Computed values

Formula  Space group  Case  Theory  Remark  Result
3C-carborundum  -  Be incorporated on the C sublattice (BeC), q = +4, Be relaxed into a vacancy–Be_i-like complex, phonon–electron scattering omitted, n_def = 1 × 10^20 cm^-3  HSE06 (partly with r2SCAN force constants) + T-matrix and Boltzmann transport  the same calculation in r2SCAN missed its lab check on dopants that give free carriers; the defect's scattering is probably a little low; from a small supercell, whose images affect the defect strongly  avg. phonon-defect relaxation rate 1/τ_def (f = 2 THz) 0.31 ns⁻¹; avg. phonon-defect relaxation rate 1/τ_def (f = 3 THz) 2.0 ns⁻¹; avg. phonon-defect relaxation rate 1/τ_def (f = 4 THz) 10 ns⁻¹; avg. phonon-defect relaxation rate 1/τ_def (f = 6 THz) 280 ns⁻¹; avg. phonon-defect relaxation rate 1/τ_def (f = 8 THz) 150 ns⁻¹; avg. phonon-defect relaxation rate 1/τ_def (f = 12 THz) 130 ns⁻¹
monoclinic HfO2  P21/c  As on O's site, threefold O site, charge -1, As relaxed off the site, no free-carrier scattering, 1e20 defects/cm³  PBEsol (partly with r2SCAN force constants) + T-matrix and Boltzmann transport  the same calculation in r2SCAN missed its lab check on dopants that give free carriers; the defect's scattering is probably a little low; the host's anharmonic force constants fit less well than usual  avg. phonon-defect relaxation rate 1/τ_def (f = 1.5 THz) 9.6 ns⁻¹; avg. phonon-defect relaxation rate 1/τ_def (f = 2 THz) 70 ns⁻¹; avg. phonon-defect relaxation rate 1/τ_def (f = 3 THz) 89 ns⁻¹; avg. phonon-defect relaxation rate 1/τ_def (f = 4 THz) 88 ns⁻¹; avg. phonon-defect relaxation rate 1/τ_def (f = 6 THz) 130 ns⁻¹; avg. phonon-defect relaxation rate 1/τ_def (f = 8 THz) 140 ns⁻¹
monoclinic gallium sesquioxide  -  C incorporated on the Ga sublattice (CGa), tetrahedral Ga site, +1 charge state, off-center C, free-carrier scattering neglected, defect concentration 1 × 10²⁰ cm⁻³  HSE06 (partly with r2SCAN force constants) + T-matrix and Boltzmann transport  the same calculation in r2SCAN missed its lab check on dopants that give free carriers; the defect's scattering is probably a little low; the longest shear waves are probably too slow  avg. phonon-defect relaxation rate 1/τ_def (f = 1 THz) 1.0 ns⁻¹
ZnInGaO4  R3m  Ti on Ga's site, ordered model, charge +1, no free-carrier scattering, 1e20 defects/cm³  r2SCAN + T-matrix and Boltzmann transport  this method missed its lab check on dopants that give free carriers; the defect's scattering is probably a little low; the real, disordered material conducts heat much less well  avg. phonon-defect relaxation rate 1/τ_def (f = 0.5 THz) 0.0043 ns⁻¹; avg. phonon-defect relaxation rate 1/τ_def (f = 1 THz) 0.060 ns⁻¹; avg. phonon-defect relaxation rate 1/τ_def (f = 1.5 THz) 0.27 ns⁻¹; avg. phonon-defect relaxation rate 1/τ_def (f = 2 THz) 0.90 ns⁻¹; avg. phonon-defect relaxation rate 1/τ_def (f = 3 THz) 25 ns⁻¹; avg. phonon-defect relaxation rate 1/τ_def (f = 4 THz) 11 ns⁻¹
C  Fd-3m  La on C's site, charge +1, no free-carrier scattering, 1e20 defects/cm³  HSE06 (partly with r2SCAN force constants) + T-matrix and Boltzmann transport  the same calculation in r2SCAN missed its lab check on dopants that give free carriers; from a small supercell, whose images affect the defect strongly  avg. phonon-defect relaxation rate 1/τ_def (f = 4 THz) 19 ns⁻¹; avg. phonon-defect relaxation rate 1/τ_def (f = 6 THz) 470 ns⁻¹; avg. phonon-defect relaxation rate 1/τ_def (f = 8 THz) 360 ns⁻¹; avg. phonon-defect relaxation rate 1/τ_def (f = 12 THz) 76 ns⁻¹; avg. phonon-defect relaxation rate 1/τ_def (f = 16 THz) 140 ns⁻¹; avg. phonon-defect relaxation rate 1/τ_def (f = 24 THz) 170 ns⁻¹
2H-aluminium nitride  -  As interstitial (As_i), q = -1, defect density 1×10²⁰ cm⁻³, without phonon-carrier scattering  PBEsol (partly with r2SCAN force constants) + T-matrix and Boltzmann transport  the same calculation in r2SCAN missed its lab check on dopants that give free carriers; the defect's scattering is probably a little low; rough, as an atom is too loosely held to be harmonic  avg. phonon-defect relaxation rate 1/τ_def (f = 2 THz) 210 ns⁻¹; avg. phonon-defect relaxation rate 1/τ_def (f = 3 THz) 270 ns⁻¹; avg. phonon-defect relaxation rate 1/τ_def (f = 4 THz) 180 ns⁻¹; avg. phonon-defect relaxation rate 1/τ_def (f = 6 THz) 190 ns⁻¹; avg. phonon-defect relaxation rate 1/τ_def (f = 8 THz) 200 ns⁻¹; avg. phonon-defect relaxation rate 1/τ_def (f = 12 THz) 200 ns⁻¹
c-elemental silicon  -  H interstitial (H_i), q = -1, defect density 1×10²⁰ cm⁻³, without phonon-carrier scattering  PBEsol (partly with r2SCAN force constants) + T-matrix and Boltzmann transport  the same calculation in r2SCAN missed its lab check on dopants that give free carriers; from a small supercell, whose images affect the defect strongly  avg. phonon-defect relaxation rate 1/τ_def (f = 1 THz) 0.032 ns⁻¹; avg. phonon-defect relaxation rate 1/τ_def (f = 1.5 THz) 0.19 ns⁻¹; avg. phonon-defect relaxation rate 1/τ_def (f = 2 THz) 0.87 ns⁻¹; avg. phonon-defect relaxation rate 1/τ_def (f = 3 THz) 110 ns⁻¹; avg. phonon-defect relaxation rate 1/τ_def (f = 4 THz) 67 ns⁻¹; avg. phonon-defect relaxation rate 1/τ_def (f = 6 THz) 51 ns⁻¹
zinc blende GeSi  -  Mn incorporated on the Si sublattice (MnSi), ordered structure, neutral charge state, 3 unpaired electrons, defect concentration 1×10²⁰ cm⁻³  HSE06 (partly with r2SCAN force constants) + T-matrix and Boltzmann transport  the same calculation in r2SCAN missed its lab check; leaves out scattering by the defect's spin or reorientation; rough, as its electronic state depends on the k-points; the real, disordered material conducts heat much less well  avg. phonon-defect relaxation rate 1/τ_def (f = 0.5 THz) 0.17 ns⁻¹; avg. phonon-defect relaxation rate 1/τ_def (f = 1 THz) 4.1 ns⁻¹; avg. phonon-defect relaxation rate 1/τ_def (f = 1.5 THz) 58 ns⁻¹; avg. phonon-defect relaxation rate 1/τ_def (f = 2 THz) 360 ns⁻¹; avg. phonon-defect relaxation rate 1/τ_def (f = 3 THz) 110 ns⁻¹; avg. phonon-defect relaxation rate 1/τ_def (f = 4 THz) 93 ns⁻¹
beta-Si3N4  P63/m  As on Si's site, charge -1, As relaxed off the site, like an interstitial beside a vacancy, no free-carrier scattering, 1e20 defects/cm³  HSE06 (partly with r2SCAN force constants) + T-matrix and Boltzmann transport  the same calculation in r2SCAN missed its lab check on dopants that give free carriers; the defect's scattering is probably a little low; this method makes the pure crystal's conductivity far too high  avg. phonon-defect relaxation rate 1/τ_def (f = 2 THz) 1.2 ns⁻¹; avg. phonon-defect relaxation rate 1/τ_def (f = 3 THz) 12 ns⁻¹; avg. phonon-defect relaxation rate 1/τ_def (f = 4 THz) 81 ns⁻¹; avg. phonon-defect relaxation rate 1/τ_def (f = 6 THz) 160 ns⁻¹; avg. phonon-defect relaxation rate 1/τ_def (f = 8 THz) 170 ns⁻¹; avg. phonon-defect relaxation rate 1/τ_def (f = 12 THz) 140 ns⁻¹
cubic magnesium monoxide  Fm-3m, no. 225  C incorporated on the O sublattice (CO), q = +4, C relaxed into a vacancy–C_i-like complex, phonon–electron scattering omitted, n_def = 1 × 10^20 cm^-3  PBEsol (partly with r2SCAN force constants) + T-matrix and Boltzmann transport  the same calculation in r2SCAN missed its lab check on dopants that give free carriers; the defect's scattering is probably a little low  avg. phonon-defect relaxation rate 1/τ_def (f = 2 THz) 15 ns⁻¹; avg. phonon-defect relaxation rate 1/τ_def (f = 3 THz) 64 ns⁻¹; avg. phonon-defect relaxation rate 1/τ_def (f = 4 THz) 240 ns⁻¹; avg. phonon-defect relaxation rate 1/τ_def (f = 6 THz) 260 ns⁻¹; avg. phonon-defect relaxation rate 1/τ_def (f = 8 THz) 310 ns⁻¹; avg. phonon-defect relaxation rate 1/τ_def (f = 12 THz) 350 ns⁻¹
ZB indium monophosphide  -  O incorporated on the P sublattice (OP), charge state q = 0, spin S = 1/2, defect density 1×10²⁰ cm⁻³  HSE06 (partly with r2SCAN force constants) + T-matrix and Boltzmann transport  the same calculation in r2SCAN missed its lab check; leaves out scattering by the defect's spin or reorientation  avg. phonon-defect relaxation rate 1/τ_def (f = 0.5 THz) 0.014 ns⁻¹; avg. phonon-defect relaxation rate 1/τ_def (f = 1 THz) 0.34 ns⁻¹; avg. phonon-defect relaxation rate 1/τ_def (f = 1.5 THz) 2.9 ns⁻¹; avg. phonon-defect relaxation rate 1/τ_def (f = 2 THz) 20 ns⁻¹; avg. phonon-defect relaxation rate 1/τ_def (f = 3 THz) 15 ns⁻¹
bixbyite diindium trioxide  Ia-3, no. 206  indium monovacancy (V_In), In(C2) site, q = -3, without phonon-carrier scattering, n_def = 1e20 cm⁻³  HSE06 (partly with r2SCAN force constants) + T-matrix and Boltzmann transport  the same calculation in r2SCAN missed its lab check on dopants that give free carriers; the defect's scattering is probably a little low; the change in the bonds probably reaches beyond the atoms calculated; a lower structure may have been missed; this charge state may not be the stable one  avg. phonon-defect relaxation rate 1/τ_def (f = 0.5 THz) 0.14 ns⁻¹; avg. phonon-defect relaxation rate 1/τ_def (f = 1 THz) 2.1 ns⁻¹; avg. phonon-defect relaxation rate 1/τ_def (f = 1.5 THz) 10 ns⁻¹; avg. phonon-defect relaxation rate 1/τ_def (f = 2 THz) 33 ns⁻¹; avg. phonon-defect relaxation rate 1/τ_def (f = 3 THz) 94 ns⁻¹; avg. phonon-defect relaxation rate 1/τ_def (f = 4 THz) 110 ns⁻¹